Calculated properties

Compound & Space group & System & Method & Remark & Result \\
\hline
clean 2×1-reconstructed Si(001) surface containing rebonded SB steps & - & reaction SiH2Cl2(g) → SiHCl2* + H* (dissociative adsorption) at two neighbouring rebonded atoms at a step's foot (bare Si and bare Si), 4.73 nm² cell & rev-vdW-DF2//r2SCAN+rVV10 & not checked against measurements; a structure isn't fully relaxed; its electronic state is in doubt; the steps were kept buckled, though a level form with spins is lower in some methods & reaction energy (from the separated reactants to the product) -2.27 eV \\
Si₂N₂O (disilicon dinitride oxide) & Cmc2₁, orthorhombic & Fe substituting for Si, charge 0, spin 2, about C1 symmetry & DD-PBE0 on HSE06 geometries & - & net spin on all the Fe atoms 3.69 electrons; net spin on all the N atoms 0.07 electrons; net spin on all the O atoms 0.15 electrons; net spin on all the Si atoms 0.08 electrons \\
Cr on W's site beside O on Se's site in free-standing monolayer 2H-WSe2 & - & - & dielectric-dependent range-separated hybrid r2SCAN & such values missed their lab check & transition level above valence band (0/-1) 1.61 eV; transition level below conduction band (0/-1) 0.96 eV; transition level relative to the vacuum level (0/-1) -4.15 eV; transition level above valence band (-1/-2) 2.77 eV; transition level below conduction band (-1/-2) -0.20 eV; transition level relative to the vacuum level (-1/-2) -2.99 eV \\
the reaction Ru(CH2CHCH2)2* → Ru(CH2CHCH2)(CH2CCH2)* + H* on Ru(0001) & - & - & optB88-vdW//rev-vdW-DF2 & this method puts whole depositions too far uphill & reaction energy (each species adsorbed separately) -0.32 eV \\
bare W(110) & - & WOCl4 adsorbed, 1.13 nm² cell & r2SCAN+rVV10 & the adsorbed molecule has a nearly broken bond & change in the cell's dipole moment on adsorption (positive if its positive end points outward) -0.18 e Å; change in work function on adsorption 0.28 eV; zero-point correction to the adsorption energy 0.00 eV; harmonic entropy of adsorption (250 °C, 1 bar) -197 J/(mol K) \\
decomposition of surface-bound CH₂CCHCH to surface-bound CHCHCCH and hydrogen adatom on Rh(111) & - & - & RPBE//rev-vdW-DF2 & not checked against measurements & reaction energy (each species adsorbed separately) 0.00 eV \\
the gas-phase dissociative electron attachment e⁻ + C2H5 → C2H4 + H⁻ & - & parent molecule: ethyl radical & CCSD(T)//ωB97X-D3(BJ) & not checked against measurements & thermochemical threshold energy at 0 K 0.77 eV \\
the aqueous cleavage of the Si-O bond of Si(OH)3-OAl(OH)3⁻ (a cluster model of a silicate of Al) by acid hydrolysis with H3O⁺ & - & 3 further explicit waters, etchant at 1 mol/L, associative path & ωB97M-V/SMD//B3LYP-D4 & this method missed its lab check; includes the metal's uptake of water; the metal may hold too few waters; forms with a further bridge, which can be much lower, were left out & electronic energy of the reactant complex relative to the separated reactants -103.1 kJ/mol; electronic energy of the first transition state relative to the separated reactants (Si-O forms and H transfer) -31.5 kJ/mol; electronic energy of the first intermediate relative to the separated reactants (adduct) -39.2 kJ/mol; electronic energy of the second transition state relative to the separated reactants (2 H transfers) -15.6 kJ/mol; electronic energy of the second intermediate relative to the separated reactants (adduct) -34.5 kJ/mol; electronic energy of the third transition state relative to the separated reactants (Si-O breaks and H transfer) -32.2 kJ/mol \\
hydroxylated monoclinic HfO₂(-111) surface bearing 2.3 terminal OH/nm² and 2.3 bridging OH/nm², after 0.8 OH/nm² were substituted by Br & - & 1.31 nm² cell & r2SCAN+rVV10 & from a provisional projection & mean Br-Hf ICOHP (added Br bonded to 1 Hf) -3.10 eV; mean Br-Hf bond order ICOBI (added Br bonded to 1 Hf) 0.53 \\
amorphous InGaZnO₄ bearing 6.9 OH groups per square nanometer & - & F atom (in F5W; bonded to W, and to Ga of the surface) of the adsorbed product of the step O-H* + WF6 → O-WF5* + HF, coverage 0.86 per nm² & PBEsol ΔSCF on r2SCAN+rVV10 geometries & not checked against measurements; one small patch, and a learned potential made the glass; the surface is metastable, as it has a lower form; the product may have lower forms & core-level F 1s binding-energy shift (relative to F bonded to W in gaseous WF6) -2.99 eV \\
the midpoint of the slip by 1/6[11-2] on (111) in a random fcc Ag0.917Sn0.083 alloy & - & without segregation & r²SCAN & rough & expansion normal to the fault 0.07 Å \\
TiCl₃_ad → TiCl₂_ad + Cl_ad on Al-terminated γ-TiAl (110) & - & - & optB88-vdW//rev-vdW-DF2 & this method puts whole depositions too far uphill & reaction energy (each species adsorbed separately) 0.33 eV \\
reaction Al(hfac)Cl* → AlCl* + hfac* on Al-terminated θ-CuAl2(001) & - & hfac: hexafluoroacetylacetonate & rev-vdW-DF2 & this method missed its lab check; DFT didn't follow the whole path & activation barrier from the adsorbed reactant 0.81 eV \\
O vacancy with 2 added H near the a-SiO₂/a-InGaZnO₄ interface (model 2) & - & 0.4 Å into the amorphous SiO2 from interface 1 & HSE06 & one site in one model; one charge is only metastable; includes a wider rearrangement of the stack; this method missed its lab check & transition level above valence band of amorphous InGaZnO4 (+2/0) 2.89 eV \\
amorphous indium zinc oxide with an atomic In:Zn ratio of 1:3 & - & H atom (neighbours Zn at 1.70 Å (which has 3 O), In at 2.03 Å (5 O); nearest O at 2.49 and 2.59 Å; H at 1.84 Å) at an O vacancy holding two H (charge +1; as two H on metals; the missing O was bonded to 2 In and 2 Zn; nearest metals Zn at 1.8 Å, Zn at 2.4 Å, In at 2.5 Å, In at 2.6 Å and Zn at 2.7 Å) & r²SCAN & a learned potential made the glass; the structure isn't a minimum in HSE06; this form is never the stable one in HSE06 & net s spin on the atom (in its PAW sphere) 0.134 electrons \\
the gas-phase dissociative electron attachment e⁻ + CuCl → Cu⁻ + Cl & - & - & ωB97M-V//ωB97X-D3(BJ) & not checked against measurements & thermochemical threshold energy at 0 K 2.70 eV \\
amorphous In-Ga oxide (In:Ga = 1:1) & - & H atom (neighbours Ga at 1.67 Å (which has 4 O), In at 2.13 Å (5 O); nearest O at 2.69 and 2.71 Å) at an O vacancy holding one H (charge +1; as H on metal; the missing O was bonded to 1 In and 2 Ga; nearest metals Ga at 1.8 Å, Ga at 2.2 Å, In at 2.5 Å, Ga at 2.8 Å and In at 3.6 Å) & HSE06 on r2SCAN geometries & such values missed their lab check, which had only other elements; a learned potential made the glass & quadrupole coupling C_Q of ²H 0.076 MHz; field-gradient asymmetry η 0.06 \\
PH3 adsorbed on θ-TaN(0001), with a full layer of NH in the places of the next N & - & coverage 1.12 per nm², intact & r2SCAN+rVV10 & an idealized termination & shortest nonbonded distance from adsorbate P to surface H 2.83 Å; largest change in P-H bond length on adsorption 0.002 Å \\
amorphous Al₂O₃ surface bearing 7.2 OH groups per nm² & - & MoO2Cl2 adsorbed on a full inhibitor layer of butylphosphonic acid (bound by BuPO3H2 + OH* → PC4H10O3* + H2O; 5.4 per nm²), 1.11 nm² cell, gas at 10 Pa & transition-state theory on r2SCAN+rVV10 & not checked against measurements; one patch of a glass that a learned potential made; the reference layer relaxed to a lower form; the slab has a lower form; with estimated vibrations & log10 of the equilibrium fractional coverage by the intact molecule, ignoring reactions (400 °C) -10.0 \\
gaseous NbF4(NHMe) & - & name: tetrafluoro(methylamido)niobium & binary-encounter-Bethe (BEB) theory on Hartree-Fock orbitals with an ωB97M-V threshold & not checked against measurements; Hartree-Fock's electronic state may differ from DFT's & electron-impact ionization rate coefficient (Maxwellian electrons, kT = 2 eV) 9e-17 m³/s; electron-impact ionization rate coefficient (Maxwellian electrons, kT = 3 eV) 8.7e-16 m³/s; electron-impact ionization rate coefficient (Maxwellian electrons, kT = 5 eV) 7.3e-15 m³/s; electron-impact ionization rate coefficient (Maxwellian electrons, kT = 10 eV) 5.2e-14 m³/s \\
clean (110) surface of molybdenum & - & reaction MoO2Cl2 → MoO2Cl* + Cl* at a full inhibitor layer of ethanethiol (bound by EtSH → C2H5S* + ½ H2; 5.9 per nm²), less one molecule per cell,, 1.54 nm² cell & optB88-vdW//r2SCAN+rVV10 & not checked against measurements; from a constrained structure, not a true saddle; the top may be a constrained point on the way into the layer & transition-state energy (relative to the separated reactants) -1.08 eV \\
HN(CH3)2 adsorbed on Al/Co-terminated CoAl(110) & - & - & optB88-vdW//rev-vdW-DF2 & the same calculation in rev-vdW-DF2 missed its lab check on binding energies & harmonic free energy of adsorption at 10 Pa (200 °C) 0.23 eV; harmonic free energy of adsorption at 10 Pa (300 °C) 0.49 eV; harmonic free energy of adsorption at 10 Pa (400 °C) 0.75 eV \\
wurtzite-structure Al₀.₇₅Sc₀.₂₅N containing 8.33 at.% calcium and 8.33 at.% titanium relative to total cations & - & stress-free, one quasi-random Al28Sc12Ti4Ca4N48 cell, single domain & PBEsol & not checked against measurements & piezoelectric constant e33 2.58 C/m²; piezoelectric constant e31 -0.69 C/m²; piezoelectric constant e15 -0.26 C/m²; piezoelectric constant e31,f of a clamped film -2.52 C/m² \\
chain-C6 adsorbed on Si-terminated tetragonal MoSi2(112) & - & chain-C6: a chain of bare carbon atoms & rev-vdW-DF2 & - & shortest bond from adsorbate C to surface Si 1.83 Å; shortest bond from adsorbate C to surface Mo 2.22 Å; longest C-C bond length within the adsorbate 1.47 Å \\